Simulation summary

According to DFT (r2SCAN), Ba2MgIn3 (Cm) (at 0.5 GPa) has a min. optical phonon freq. at Γ (imag. as negative) of 57.68 cm^-1.
According to SevenNet-l3i5+D3(BJ) (machine-learned potential), Li2TiCl6 (R-3) has a min. optical phonon freq. at Γ (imag. as negative) of 97.97 cm^-1.
According to DFT (PBEsol), MnFeZn4 (P4/mmm) (+1.6% uniaxial strain along [100], other dimensions held) has a min. optical phonon freq. at Γ (imag. as negative) of 71.19 cm^-1.
According to hybrid DFT (HSE06), VTiCN (R3m) (at 7.5 GPa) has a min. optical phonon freq. at Γ (imag. as negative) of 207.9 cm^-1.
At the HISS level, TiNbGa2As2 (P4mm) shows a min. optical phonon freq. at Γ (imag. as negative) of 82.80 cm^-1.
At the DFT (r2SCAN) level, AlCrF₆ (R-3) shows a min. optical phonon freq. at Γ (imag. as negative) of 140.5 cm^-1.
According to DFT (PBEsol), AlRuTa (P-62m) has a min. optical phonon freq. at Γ (imag. as negative) of 104.3 cm^-1, a phonon-limited basal-plane resistivity at 300 K of 101.7 uOhm cm, a ρph(300 K) along c of 131.8 uOhm cm, an electron-phonon mass enhancement parameter λ of 0.783 and a conduction-electron mean free path at 300 K of 3.619 nm.
According to DFT (PBEsol), In₂Ga₃S₂ (R-3m) has a min. optical phonon freq. at Γ (imag. as negative) of -80.56 cm^-1.
According to DFT (r2SCAN), PdSbAs (Pmn2₁) (+1.6% biaxial strain in the (001) plane) has a min. optical phonon freq. at Γ (imag. as negative) of 83.19 cm^-1.
At the rVV10 level, HRhS₂ (Pmn2₁) (+1% biaxial strain in the (010) plane) shows a min. optical phonon freq. at Γ (imag. as negative) of 94.74 cm^-1.
According to DFT (r2SCAN), In₂NP (Pmn2₁) has a min. optical phonon freq. at Γ (imag. as negative) of 50.41 cm^-1.
According to DFT (r2SCAN), OsAsSe (P2₁/c) has a min. optical phonon freq. at Γ (imag. as negative) of 116.7 cm^-1.